[a calculation of effective masses (r2SCAN on HSE06's structure, without spin-orbit coupling)] PbHf3O8 (Immm): energy separation between the CBM and the opposite-spin conduction band edge = 0.00 eV, energy separation to the next conduction band at the CBM = 2.78 eV, minimum energy spacing between the highest and second-highest valence bands near the band edge = 0.33 eV, smallest principal effective mass of holes = 1.94 mₑ, hole effective mass in the heaviest direction = 2.25 mₑ, splitting between the spin-up and spin-down valence band maxima = 0.00 eV
[a calculation of effective masses (r2SCAN on HSE06's structure, without spin-orbit coupling)] Li2CdGeO4 (Pmn2_1, #31): energy separation between the CBM and the opposite-spin conduction band edge = 0.00 eV, energy separation to the next conduction band at the CBM = 2.82 eV, minimum energy spacing between the highest and second-highest valence bands near the band edge = 0.00 eV, smallest principal effective mass of holes = 1.20 mₑ, hole effective mass in the heaviest direction = 15.72 mₑ, splitting between the spin-up and spin-down valence band maxima = 0.00 eV
[a calculation of effective masses (r2SCAN on HSE06's structure, without spin-orbit coupling)] Hf2ON2 (P1, #1): energy separation between the CBM and the opposite-spin conduction band edge = 0.00 eV, energy separation to the next conduction band at the CBM = 0.76 eV, minimum energy spacing between the highest and second-highest valence bands near the band edge = 0.16 eV, smallest principal effective mass of holes = 1.27 mₑ, hole effective mass in the heaviest direction = 6.13 mₑ, splitting between the spin-up and spin-down valence band maxima = 0.00 eV
[a calculation of effective masses (r2SCAN on HSE06's structure, without spin-orbit coupling)] Pb2OF2 (P4_2/nmc, #137): energy separation between the CBM and the opposite-spin conduction band edge = 0.00 eV, energy separation to the next conduction band at the CBM = 0.61 eV, minimum energy spacing between the highest and second-highest valence bands near the band edge = 0.00 eV, smallest principal effective mass of holes = 5.21 mₑ, hole effective mass in the heaviest direction = 8.05 mₑ, splitting between the spin-up and spin-down valence band maxima = 0.00 eV
[a calculation of effective masses (r2SCAN on HSE06's structure, without spin-orbit coupling)] BiAsO3 (P2_13, #198): energy separation between the CBM and the opposite-spin conduction band edge = 0.00 eV, energy separation to the next conduction band at the CBM = 0.12 eV, minimum energy spacing between the highest and second-highest valence bands near the band edge = 0.00 eV, smallest principal effective mass of holes = 6.84 mₑ, hole effective mass in the heaviest direction = 6.84 mₑ, splitting between the spin-up and spin-down valence band maxima = 0.00 eV
[a calculation of effective masses (r2SCAN on HSE06's structure, without spin-orbit coupling)] NaBi4Mg2O4F9 (Cmc21): energy separation between the CBM and the opposite-spin conduction band edge = 0.00 eV, energy separation to the next conduction band at the CBM = 0.34 eV, minimum energy spacing between the highest and second-highest valence bands near the band edge = 0.03 eV, smallest principal effective mass of holes = 5.53 mₑ, splitting between the spin-up and spin-down valence band maxima = 0.00 eV, splitting between the top two valence bands at the VBM = 0.11 eV
[a calculation of effective masses (r2SCAN on HSE06's structure, without spin-orbit coupling)] Li2ZnGa2O5 (Cm, #8): energy separation between the CBM and the opposite-spin conduction band edge = 0.00 eV, energy separation to the next conduction band at the CBM = 1.54 eV, minimum energy spacing between the highest and second-highest valence bands near the band edge = 0.01 eV, smallest principal effective mass of holes = 1.23 mₑ, splitting between the spin-up and spin-down valence band maxima = 0.00 eV, splitting between the top two valence bands at the VBM = 0.08 eV